Computed values

According to r2SCAN+rVV10, ReGaI6 [No. 11] has a formation energy per atom of -0.27 eV atom⁻¹.
At the r2SCAN+rVV10 level, Ge3C3Sb2 [No. 2] shows a formation energy per atom of 0.05 eV atom⁻¹.
According to r2SCAN, SrIr2As2 [I4/mmm] has a formation energy per atom of -0.70 eV atom⁻¹.
At the r2SCAN+rVV10 level, RuHfZnO6 [No. 19] shows a formation energy per atom of -2.00 eV atom⁻¹.
At the r2SCAN+U level, LaGa3O6 [P21/c] (no spin) shows a formation energy per atom of -2.55 eV atom⁻¹.
At the r2SCAN+rVV10 level, Be2OCN2 [No. 115] shows a formation energy per atom of -1.35 eV atom⁻¹.
According to r2SCAN, VRh2Pt [P4/mmm] has a formation energy per atom of -0.47 eV atom⁻¹.
At the r2SCAN level, V4GaO8 [No. 5] shows a formation energy per atom of -2.38 eV atom⁻¹.
According to r2SCAN, MnBaAs [No. 129] has a formation energy per atom of -0.87 eV atom⁻¹.
At the r2SCAN level, CoNiPd2 [Fm-3m] shows a formation energy per atom of 0.04 eV atom⁻¹.
According to r2SCAN+U, ThScMnO5 [No. 107] has a formation energy per atom of -3.25 eV atom⁻¹.
At the r2SCAN+U level, MoFe3O6 [No. 2] shows a formation energy per atom of -1.74 eV atom⁻¹.
At the r2SCAN+rVV10 level, Zn2RuRe2P3 [No. 6] shows a formation energy per atom of -0.30 eV atom⁻¹.
At the r2SCAN+U level, NiZn7O8 [No. 8] shows a formation energy per atom of -1.61 eV atom⁻¹.
According to r2SCAN+rVV10, NiZrP [No. 187] has a formation energy per atom of -1.27 eV atom⁻¹.
According to r2SCAN+rVV10, Ta2SbO7 [P1] has a formation energy per atom of -2.65 eV atom⁻¹.